DFT results

B3 MgO(110) surface, 6.5 Å film by PBEsol → electron affinity 2.78 eV [experimental value: MgO (Fm-3m): electron affinity = 0.85 eV]